Simulation summary

crystal & system & theory & remark & result \\
\hline
amorphous InGaZnO$_4$ surface at a coverage of 6.9 OH per nm² & Mo atom (in a molecule with no bond to the surface; bonded to 6 C) of intact adsorbed Mo(CO)6, adsorbed at a surface density of 0.86 × 10¹⁴ per cm² & r2SCAN ΔSCF on r2SCAN+rVV10 geometries & not checked against measurements; one small patch, and a learned potential made the glass; the surface is metastable, as it has a lower form; less sure for a transition metal in a compound & core-level Mo 3d5/2 binding-energy shift relative to Mo bonded to 6 C in gaseous hexacarbonylmolybdenum -1.17 eV; initial-state part of the Mo 3d5/2 shift (relative to Mo bonded to 6 C in gaseous hexacarbonylmolybdenum) -0.33 eV; final-state (screening) part of the Mo 3d5/2 shift (relative to Mo bonded to 6 C in gaseous hexacarbonylmolybdenum) -0.84 eV \\
bare Pt(111) & Mo atom (in Cl3MoO; bonded to O and 3 Cl, and to Pt of the surface) of the adsorbed product of the step MoOCl4 → MoOCl3* + Cl*, coverage 0.94 per nm² & RPBE ΔSCF on r2SCAN+rVV10 geometries & not checked against measurements; the program warned about the relaxation's electronic state; the product may have lower forms; about the mean of a spin-split line; less sure for a transition metal in a compound & E$_B$(Mo 3d5/2) + φ(adsorbate-free surface) − E$_B$(Mo 3d5/2 of gaseous MoOCl$_4$, site bonded to O and 4 Cl) -4.82 eV \\
Ir(111) with a quarter monolayer of O adsorbed at fcc hollows in a (2×2) pattern & Mo atom (in Cl3MoO; bonded to O and 3 Cl, and to O of the surface) of reacted MoOCl4 (split into Cl3MoO (on Ir and O) and Cl (on Ir)), adsorbed at a surface density of 0.98 × 10¹⁴ per cm² & RPBE ΔSCF on r2SCAN+rVV10 geometries & not checked against measurements; other products may be lower; less sure for a transition metal in a compound & E$_B$(Mo 3d5/2) + φ(adsorbate-free surface) − E$_B$(Mo 3d5/2 of gaseous MoOCl$_4$, site bonded to O and 4 Cl) -4.31 eV \\
(0001) face of ruthenium with 25% of its hcp hollows filled by oxygen in a 2×2 superstructure & Mo atom (bonded to 4 N, and to O and Ru of the surface) of intact adsorbed Mo(NtBu)2(NMe2)2, adsorbed at a surface density of 0.57 × 10¹⁴ per cm² & PBEsol ΔSCF on r2SCAN+rVV10 geometries & not checked against measurements; less sure for a transition metal in a compound & core-level Mo 3d5/2 binding-energy shift (relative to Mo bonded to 4 N in gaseous Mo(NtBu)2(NMe2)2, after adding the adsorbate-free surface's work function) -0.33 eV \\
GaN(10-10), with one NH2 on each top Ga and one H on each top N & Mo atom (bonded to 2 O and 2 Cl, and to 2 N of the surface) of intact adsorbed MoO2Cl2, coverage 1.01 per nm² & r2SCAN ΔSCF on r2SCAN+rVV10 geometries & not checked against measurements; less sure, as electrons probably drifted into a level that the hole pulls down; less sure for a transition metal in a compound & Mo 3d5/2 core-level shift relative to Mo bonded to 2 O and 2 Cl in gas-phase MoO$_2$Cl$_2$ -3.39 eV; Mo 3d5/2 final-state shift with respect to Mo bonded to 2 O and 2 Cl in the free MoO$_2$Cl$_2$ molecule -1.71 eV \\
clean (0001) surface of titanium & Mo atom (in Cl4Mo; bonded to 4 Cl, and to 3 Ti of the surface) of the adsorbed product of the step MoCl5 → MoCl4* + Cl*, adsorbed at a surface density of 0.84 × 10¹⁴ per cm² & r2SCAN ΔSCF on r2SCAN+rVV10 geometries & not checked against measurements; the product may have lower forms; less sure for a transition metal in a compound & vacuum-referenced Mo 3d5/2 binding-energy shift from Mo bonded to 6 C in gas-phase molybdenum hexacarbonyl (using the adsorbate-free surface's work function) -2.95 eV; initial-state part of the Mo 3d5/2 shift (relative to Mo bonded to 6 C in gaseous hexacarbonylmolybdenum, after adding the adsorbate-free surface's work function) 0.04 eV; final-state (screening) part of the Mo 3d5/2 shift (relative to Mo bonded to 6 C in gaseous hexacarbonylmolybdenum, after adding the adsorbate-free surface's work function) -2.99 eV \\
OH- and H-passivated Ge(100)-2×1 (one of each per dimer, OH lining one side of the row and H the other) & Mo atom (bonded to 2 O and 2 Cl, and to O of the surface) of intact adsorbed MoO2Cl2, adsorbed at a surface density of 0.78 × 10¹⁴ per cm² & PBEsol ΔSCF on r2SCAN+rVV10 geometries & not checked against measurements; less sure, as electrons probably drifted into a level that the hole pulls down; less sure for a transition metal in a compound & Mo 3d5/2 core-level shift relative to Mo bonded to 2 O and 2 Cl in gas-phase MoO$_2$Cl$_2$ -3.38 eV \\
bare Si0.5Ge0.5(100), with buckled dimers (p(2×2)) & Mo atom (bonded to 2 O and 2 Cl, and to Ge of the surface) of intact adsorbed MoO2Cl2, coverage 0.82 per nm² & HSE06 ΔSCF on r2SCAN+rVV10 geometries & not checked against measurements; one random arrangement of the alloy; at best metastable, as a reacted form is lower; less sure, as electrons probably drifted into a level that the hole pulls down; less sure for a transition metal in a compound & Mo 3d5/2 core-level shift relative to Mo bonded to 2 O and 2 Cl in gas-phase MoO$_2$Cl$_2$ -4.29 eV \\
clean (110) surface of copper & Mo atom (in ClMoO2; bonded to 2 O and Cl, and to 2 Cu of the surface) of the adsorbed product of the step MoO2Cl2 → MoO2Cl* + Cl*, adsorbed at a surface density of 0.93 × 10¹⁴ per cm² & RPBE ΔSCF on r2SCAN+rVV10 geometries & not checked against measurements; not fully relaxed in its magnetic state; the product may have lower forms; less sure for a transition metal in a compound & work-function-corrected Mo 3d5/2 BE shift (adsorbate-free surface Φ added) relative to Mo coordinated by 2 O and 2 Cl in gas-phase MoO$_2$Cl$_2$ -5.96 eV \\